{"formula": "gamma-Nb4N3", "case": "tantalum atom occupying a niobium lattice site (Ta(Nb)) (5-fold site), 1 out of 20", "xc": "r2SCAN+SOC", "remark": "doubtful: it includes the strain energy of another functional's geometry", "ΔE_sub [eV]": 0.14}